Computed values

formula  space group  case  method  result  experimental value
Mo₃Co₂Si₃  Cmcm  -  DFT-r2SCAN  ΔH_f -0.3 eV atom⁻¹  -
Y₃InS  Pnma  -  r2SCAN+rVV10  ρ 5.29 g/cm3; energy relative to competing phases 12 meV per atom; cohesive energy 4.99 eV atom⁻¹; density of states at the Fermi level 0.57 per eV per atom  -
Os₃Zn₂B₂  P6₃/mmc  -  DFT-r2SCAN  ρ 14.28 g/cm3; energy relative to competing phases 92 meV per atom; cohesive energy 5.76 eV atom⁻¹; density of states at the Fermi level 0.31 per eV per atom  -
ScInO3  Ibca  neutral O vacancy  DFT-r2SCAN  net magnetic moment of the vacancy supercell relative to the pristine supercell 0.00 μB  -
Hf₄SiN₃  P6₃/mmc  -  DFT-r2SCAN  modulus of rigidity (G) 118 GPa; tensile modulus 302 GPa  -
Rb₂MgSnSe₄  I-42m  -  r2SCAN+rVV10  cell volume per atom 29 Å3/atom  -
Cs₄(NH₂)₂S  P4/mbm  (201) facet  r2SCAN+rVV10  ionization potential (IP) 2.2 eV  -
Zn₃Rh₂GeO₈  C2/m  -  DFT-r2SCAN  net magnetization 0.0 μB per atom  -
ZnSe₂O₅  Pbcn  -  r2SCAN+rVV10  bulk modulus B 74 GPa  -
L21 Fe₂TiGa  -  double counting: fixed, kelvin: 600  r2SCAN+DMFT at 600 K with a fixed double counting, paramagnetic  PM-state E_gap (DMFT) 0.0 eV  -
BaSr2GeO4(O2)  Cmc21  -  r2SCAN+rVV10  ρ 5.10 g/cm3; cohesive energy 5.26 eV atom⁻¹  -
LiZr₂TaC₂S₂  R-3m  -  DFT-r2SCAN  ΔH_f -1.3 eV atom⁻¹  -
Ra₂CdO₃  Cmc2₁  -  DFT-HSE06  calculated E_g 2.2 eV  -
BaIrAs₂  P2₁/m  -  DFT-r2SCAN  bulk modulus B 73 GPa  -
Mo₂GaB₂  I-4m2  -  DFT-r2SCAN  modulus of rigidity (G) 159 GPa; tensile modulus 396 GPa  -
SrPd₂Bi₂  P4/nmm  (103) facet  DFT-r2SCAN  work function φ 3.8 eV  -
TiO2  Pbca  -  DFT-r2SCAN  modulus of rigidity (G) 112 GPa; tensile modulus 287 GPa  TiO2 (phase not stated): shear modulus 113 GPa (polycrystal, 298 K), Young's modulus 280 GPa (typical, dense ceramic)
Ba2PbTiO6  Pm  -  DFT-r2SCAN  ΔH_f -2.6 eV atom⁻¹  -
Na₂SiO₃  Cc  -  DFT-r2SCAN  net magnetization 0.0 μB per atom  -
Sn  Ia-3  -  r2SCAN+rVV10  calculated E_g 0.0 eV  Sn (α (gray tin), Fd-3m): band gap 0.0 eV (zero-gap)
InCl  Cmcm  -  r2SCAN+rVV10  bulk modulus B 21 GPa  -
K8Zn8Mo12O47(O2)  P1  -  DFT-HSE06  calculated E_g 4.8 eV  -
MgSnP₂  Pna2₁  -  derived from HSE06, and from the study of doping limits (r2SCAN, against HSE06's band edges)  energy difference between the n-type and p-type doping limits 1.29 eV  -
SrCaGaTaO₆  Pc  lanthanum at the calcium position (La_Ca)  the study of a defect in HSE06 (with r2SCAN's lattice and size correction)  HSE06 lanthanum donor ionization energy 0.63 eV; HSE06 energy separation between the deepest defect level and the nearest band edge 0.63 eV  -
LuAl3C3  R3m  -  DFT-r2SCAN  modulus of rigidity (G) 144 GPa; tensile modulus 337 GPa  -
LaO(NO₃)  Amm2  -  DFT-r2SCAN  ΔH_f -1.8 eV atom⁻¹  -
MnRu₂Ga₃  P-3m1  -  r2SCAN, harmonic  lowest Γ-point optical phonon frequency (r2SCAN, negative if imaginary) 127 cm⁻¹; ω_max(Γ) (r2SCAN, no LO-TO splitting) 260 cm⁻¹; lowest cell-doubling phonon frequency (r2SCAN, negative if imaginary) 73 cm⁻¹; largest imaginary phonon frequency (r2SCAN, given as negative, 0 if none) 0 cm⁻¹; maximum phonon frequency (r2SCAN) 274 cm⁻¹; average phonon frequency ⟨ω⟩ calculated with r2SCAN 172 cm⁻¹  -
ScHfVSiO₈  I-4m2  -  DFT-r2SCAN  cell volume per atom 11 Å3/atom  -
V₂Ru  I4/mmm  (105) facet  DFT-r2SCAN  work function φ 4.1 eV  -
CaNi(CO₃)₂  R-3  -  r2SCAN+U+rVV10  cell volume per atom 10 Å3/atom  -
Ba₃SrC₆  P1  nitrogen at the carbon position (N_C)  derived from HSE06, and from a hydrogen-like model (on r2SCAN+rVV10's band mass), and from the study of a defect (r2SCAN+rVV10, against HSE06's band edges)  defect formation energy of the ionised donor at the conduction band edge 0.29 eV  -
MgMnSc4Se8  F-43m  -  DFT-r2SCAN  ΔH_f -1.8 eV atom⁻¹  -